Q: What does PBE+D3(BJ) give for a free-standing 2D crystal of monoclinic HfNbS4 [P2/m, #10] (thickness of 3 layers)?
A: The mean nearest-neighbor separation is 2.486 Å, the vertical distance between the top and bottom atoms is 14.52 Å and the average interlayer distance d is 5.744 Å.

Q: What does PBEsol give for a CaF2-type CoSi2(110) slab (slab thickness = 11.3 Å)?
A: The mean nearest-neighbor separation is 2.294 Å, the film thickness measured between the outermost atomic centers is 9.458 Å and the shortest interatomic distance is 2.276 Å.

Task: estimate the PBEsol result for an orthorhombic TiTaGe2(010) slab [Amm2, #38] (slab thickness = 4.5 Å).
Answer: mean nearest-neighbor separation 2.590 Å, film thickness measured between the outermost atomic centers 2.787 Å and shortest interatomic distance 2.499 Å

Q: What does PBE give for an orthorhombic TiGeSi(110) slab [F222, #22] (slab thickness = 6.4 Å)?
A: The mean nearest-neighbor separation is 2.482 Å, the film thickness measured between the outermost atomic centers is 6.038 Å and the shortest interatomic distance is 2.436 Å.

Q: What does PBE give for an orthorhombic SnSi2C3(100) slab [Imm2, #44] (slab thickness = 9.7 Å)?
A: The mean nearest-neighbor separation is 1.897 Å, the film thickness measured between the outermost atomic centers is 8.268 Å and the shortest interatomic distance is 1.783 Å.

Task: estimate the PBE result for a face-centered cubic Ir(110) slab (slab thickness = 6.8 Å).
Answer: mean nearest-neighbor separation 2.612 Å, film thickness measured between the outermost atomic centers 5.195 Å and shortest interatomic distance 2.597 Å

Q: What does PBEsol give for a rhombohedral Mg2NiZnSn2(11-20) slab [R3m, #160] (slab thickness = 4.4 Å)?
A: The mean nearest-neighbor separation is 2.563 Å, the film thickness measured between the outermost atomic centers is 2.525 Å and the shortest interatomic distance is 2.495 Å.

Q: What does PBE+D3(BJ) give for a free-standing 2D crystal of triclinic MnReS4 [P-1, #2] (thickness of 2 layers) (remark: doubtful)?
A: The mean nearest-neighbor separation is 2.285 Å, the vertical distance between the top and bottom atoms is 9.238 Å and the average interlayer distance d is 5.920 Å.

Q: What does r2SCAN give for a hexagonal MoP(11-20) slab [P-6m2, #187] (slab thickness = 4.8 Å)?
A: The mean nearest-neighbor separation is 2.400 Å, the film thickness measured between the outermost atomic centers is 3.710 Å and the shortest interatomic distance is 2.342 Å.

Q: What does PBEsol give for a tetragonal Sr2HfSnO6(100) slab [I4/m, #87] (slab thickness = 5.7 Å)?
A: The mean nearest-neighbor separation is 2.078 Å, the film thickness measured between the outermost atomic centers is 4.879 Å and the shortest interatomic distance is 1.905 Å.

Q: What does PBEsol give for a (100) film of HfSi (about 10 Å thick, with Zr for the outermost Hf)?
A: The mean nearest-neighbor separation is 2.545 Å, the vertical distance between the top and bottom atoms is 8.796 Å and the nearest-neighbour distance from a substitution site to the rest of the slab is 2.603 Å.

Task: estimate the PBEsol result for a monoclinic Ni3Al4(001) slab [C2/m, #12] (slab thickness = 13.5 Å).
Answer: mean nearest-neighbor separation 2.380 Å, film thickness measured between the outermost atomic centers 11.96 Å and shortest interatomic distance 2.334 Å